First-principles data

| Crystal | Symmetry | Functional | Remark | ω_max(Γ) [cm⁻¹] |
|---|---|---|---|---|
| Mg2YAs2 | P-3m1 | BLYP | without LO-TO splitting | 264 |